HfTa3WC5 (I4mm, #107)
functional: DFT (PBEsol)
remark: without LO-TO splitting
top zone-centre optical mode: 681 cm^-1

MgCdSTe(11-20) surface (R3m, #160), thickness t = 4.3 Å
functional: DFT (PBEsol)
conduction band minimum below the vacuum level: 3.37 eV

Rh4Ni (R-3m, #166)
functional: DFT (PBEsol)
a-axis lattice constant: 2.653 angstrom
cell length c: 31.95 angstrom
density: 12.03 g/cm^3
mean NN distance: 2.593 angstrom
minimum interatomic distance: 2.553 angstrom

LaPd4In2, (101)-oriented slab, around 9 Å in thickness, indices relative to the ordered structure's axes, outermost In exchanged for Cd
functional: r2SCAN meta-GGA
vacuum work function: 4.39 eV

Ca2Sc2Sb2P(100) surface (I4/mmm, #139), thickness t = 9.7 Å
functional: HSE06 hybrid DFT
remark: doubtful: it includes the strain energy of another functional's geometry
surface energy σ: 0.60 J/m²

Hf2Fe3Pt (P63/mmc), Ni substituting for Fe, 1 in 18
functional: DFT (PBEsol)
remark: doubtful
a-axis lattice constant: 4.874 angstrom
cell length c: 8.322 angstrom
mean dopant–neighbour distance over the 12 closest atoms: 2.694 angstrom
volume change per atom: 0.000 %

KNa2SbCl6 (R3, #146), Mg substituting for Na (site 1 of 2), 1 of 8 replaced
functional: DFT (PBEsol)
calculated width of the largest electronic gap close to E_F: 2.985 eV
calculated highest occupied to lowest unoccupied eigenvalue gap: 0.000 eV

Sr4RhAg (C2/c), (010) surface, 14.4 Å film
functional: r2SCAN+D3(BJ)-ATM
surface energy σ: 0.48 J/m²

Y2ScTe2(100) surface (P4/mbm, #127), thickness t = 12.0 Å
functional: DFT (PBEsol)
surface energy σ: 0.97 J/m²

ScNi3B2 (Imma, #74), neutral Ni-on-Sc antisite, 36-site supercell, all Δμ = 0 relative to the elemental phases
functional: DFT (PBEsol)
formation energy E_f: 1.67 eV

Y2GaSnGe (Cm, #8)
functional: r2SCAN meta-GGA
volume per atom: 23.5 A^3/atom

La2Ni2Ga (Cmmm, #65), neutral La monovacancy, 30-site supercell, all Δμ = 0 relative to the elemental phases
functional: r2SCAN+rVV10
formation energy E_f: 3.32 eV

NbCo4Al (F-43m)
functional: DFT (PBEsol)
electronic density of states near the Fermi level (within about 0.4 eV): 1.230 states/eV per atom
spin polarisation near the Fermi level: -13.20 %
maximum atom-resolved spin moment: 0.274 μB

Ta4Al2CN (P-3m1, #164), S substituting for N, 1 of 4 replaced
functional: r2SCAN meta-GGA
energy of substitution: 2.94 eV

Nb3Ru5B2 (P4/mbm, #127), Cl substituting for B, 1 of 8 replaced
functional: r2SCAN+D3(BJ)
energy of substitution: 5.46 eV

MgZn5O6 (C2/m), (100) surface, 6.4 Å film
functional: MACE-MPA-0 (machine-learned potential)
surface energy σ: 0.69 J/m²

Pd2Au6Al, (100)-oriented slab, around 14 Å in thickness, indices relative to the ordered structure's axes, outermost Au exchanged for Pt
functional: vdW-DF3-opt2
vacuum work function: 5.42 eV

RuPt(110) surface (P4/mmm, #123), thickness t = 9.5 Å
functional: r2SCAN+rVV10
remark: doubtful: it includes the strain energy of another functional's geometry
surface energy σ: 2.97 J/m²

MnCoPt6 (P4/mmm, #123), neutral Co monovacancy, 32 atoms per supercell
functional: DFT (PBEsol)
remark: not the ground state; doubtful
cell spin magnetic moment: 25.52 μB

RbHS(010) surface (P21/m, #11), thickness t = 5.0 Å
functional: DFT (PBEsol)
ionization energy: 4.77 eV

La2Pd3AlSi4 (P-4m2, #115), neutral La-on-Pd antisite (5-fold site), 30 atoms per supercell
functional: r2SCAN meta-GGA
mean outward NN displacement Δr around the defect: 0.432 angstrom
largest displacement magnitude among host-lattice atoms: 0.550 angstrom

ZrPd2Zn2 (P4/mbm), (100) surface, 11.0 Å film
functional: rev-vdW-DF2
electronic density of states near the Fermi level (within about 0.2 eV): 0.696 states/eV per atom

D022-TiNi3(100) surface, thickness t = 7.1 Å
functional: r2SCAN meta-GGA
mean NN distance: 2.456 angstrom
vertical distance between the film's topmost and bottommost nuclei: 5.303 angstrom
minimum interatomic distance: 2.439 angstrom

chalcopyrite CuBSe2 (I-42d), Na substituting for Cu, 1 in 8
functional: DFT (PBEsol)
energy of substitution: -0.29 eV

Zn2CdTe3(100) surface (Cmc21, #36), thickness t = 19.7 Å
functional: HISS
conduction band minimum below the vacuum level: 3.39 eV

KNa2CrO4(100) surface (I-42m, #121), thickness t = 8.6 Å
functional: PET-OMat-S (machine-learned potential)
surface energy σ: 0.47 J/m²

Ca6Au5Cu (Cmmm), neutral Cu interstitial, 36-atom cell
functional: r2SCAN meta-GGA
electronic density of states near the Fermi level (within about 0.4 eV): 0.595 states/eV per atom

Fe9Pt2Ni (P4/mmm, #123), neutral Fe-on-Pt antisite, 48 atoms per supercell
functional: TM
electronic density of states near the Fermi level (within about 0.4 eV): 0.986 states/eV per atom
spin polarisation near the Fermi level: -49.81 %
cell spin magnetic moment: 104 μB
maximum atom-resolved spin moment: 2.726 μB

BaSrAl4S8 (C222)
functional: DFT (PBEsol)
formation energy per atom: -1.50 eV/atom

LaRh2P2 (Cmme), Hf substituting for La, 1 in 6
functional: DFT (PBEsol)
energy of substitution: 1.74 eV

La8As5P (I-4), neutral La vacancy (3-fold site), 28-atom cell, from the pure elements
functional: optB88-vdW
remark: doubtful: it includes the strain energy of another functional's geometry
formation energy E_f: 1.75 eV

HfPdCu (I4mm, #107)
functional: PET-OMat-S (machine-learned potential)
formation energy per atom: -0.55 eV/atom